Computed values

According to SOGGA, CuTl₃Sb₂Te₂ (#115) has a theoretical band gap of 0.0 eV.
According to GGA-PBEsol, LaZrNi₂ (#38) (remark: without LO-TO splitting) has a highest zone-center phonon frequency of 174 cm-1.
According to HSE, Mg5Y (P2/m) has a theoretical band gap of 0.0 eV.
At the r²SCAN level, SrSnF6 (P312) (+3.6% shear strain between [11-20] and [1-100]) shows an energy relative to the unstrained cell of 0.400 meV/atom and a shear stress of 0.212 GPa.